{"formula": "tetragonal Pd₂AuSn", "sg": "No. 123", "xc": "GGA-PBEsol", "mean density of states in a window of roughly ±0.4 eV centred on E_F [states/eV per atom]": 0.494}
{"formula": "Cs2PdI2Cl4", "sg": "I4/mmm", "case": "neutral I-on-Cl antisite, 36-atom cell", "xc": "r²SCAN", "calculated widest DOS gap near the Fermi level E_F [eV]": 0.736, "calculated E_gap (HOMO-LUMO) [eV]": 0.736}
{"formula": "LaY4Bi4Sb", "sg": "Immm", "xc": "MACE-MPA-0 (machine-learned potential)", "cell volume per atom [Å3/atom]": 33}
{"formula": "rhombohedral CdMnBr₄", "sg": "No. 166", "case": "Au substitutional on Mn, 1/4 substitution", "xc": "DD-RSH-CAM", "remark": "doubtful: the moment doesn't fit the electron count, so bands are partly filled on this k-mesh", "calculated widest DOS gap near the Fermi level E_F [eV]": 2.737, "calculated E_gap (HOMO-LUMO) [eV]": 0.000, "total spin magnetic moment of the cell [Bohr magnetons]": 15, "largest local spin magnetic moment μ_spin [Bohr magnetons]": 4.683}
{"formula": "hexagonal MnFeSi", "sg": "No. 189", "xc": "GGA-PBEsol", "mean density of states in a window of roughly ±0.2 eV centred on E_F [states/eV per atom]": 0.700, "spin polarization around the Fermi energy [%]": 36.89, "G_VRH [GPa]": 82.65, "VRH Young's modulus [GPa]": 217.1, "second-order elastic constant C11 [GPa]": 326.1, "second-order elastic constant C12 [GPa]": 137.7}
{"formula": "L21 TiMn₂Ge(110) surface", "case": "slab thickness = 4.1 Å", "xc": "PBEsol+DMFT", "maximum dynamically screened moment of a d shell in the paramagnetic state [Bohr magnetons]": 1.725, "highest instantaneous on-site magnetic moment of the d electrons [Bohr magnetons]": 2.530, "ratio of the quasiparticle effective mass to the band mass": 3.506}
{"formula": "KInS", "sg": "Cmcm", "xc": "HSE", "remark": "doubtful: it includes the strain energy of another functional's geometry", "heat of formation [eV atom⁻¹]": -0.9}
{"formula": "triclinic K₇RbPd₄S₄Se₄", "sg": "No. 1", "xc": "r²SCAN", "remark": "doubtful", "conduction-band effective mass [mₑ]": 0.63}
{"formula": "orthorhombic PdCuGaO₄", "sg": "No. 74", "case": "Co substitutional on Pd, 1/4 substitution", "xc": "r²SCAN+rVV10", "calculated E_gap (HOMO-LUMO) [eV]": 0.000}
{"formula": "ilmenite-type LiNbO3", "sg": "R-3", "case": "Sc substituting for Nb, 1 in 8", "xc": "r²SCAN", "lattice parameter along the a axis [Å]": 5.226, "c [Å]": 14.21, "average bond length at the dopant site (6 nearest neighbors) [Å]": 2.093, "volume change per atom [%]": 0.547}
{"formula": "monoclinic K₂AuAsS₄", "sg": "No. 11", "case": "neutral Au on the As site, supercell size: 32 atoms, reference: pure elements", "xc": "PET-OMat-S+D3(BJ) (machine-learned potential)", "ΔE_f [eV]": 3.3}
{"formula": "Rh3Ni2CuAl6", "sg": "C2/m", "case": "(001) surface, 18.7 Å film", "xc": "GGA-PBEsol", "mean density of states in a window of roughly ±0.2 eV centred on E_F [states/eV per atom]": 0.443}
{"formula": "D03 Fe₃Ga", "case": "Ti substitutional on Ga, 1/8 substitution", "xc": "r²SCAN+rVV10", "remark": "doubtful", "mean density of states in a window of roughly ±0.4 eV centred on E_F [states/eV per atom]": 0.675, "spin polarization around the Fermi energy [%]": -48.50, "total spin magnetic moment of the cell [Bohr magnetons]": 59.66, "largest local spin magnetic moment μ_spin [Bohr magnetons]": 2.738}
{"formula": "trigonal SrAg₂SeTe(112̄0) surface", "sg": "No. 156", "case": "slab thickness = 9.0 Å", "xc": "r²SCAN", "surface energy γ [J m⁻²]": 0.4}
{"formula": "orthorhombic VRh(100) surface", "sg": "No. 65", "case": "slab thickness = 14.4 Å", "xc": "HSE", "calculated band gap [eV]": 0.0}
{"formula": "monoclinic TiRuO₃(010) surface", "sg": "No. 11", "case": "slab thickness = 11.0 Å", "xc": "GGA-PBEsol", "ionization potential [eV]": 4.3}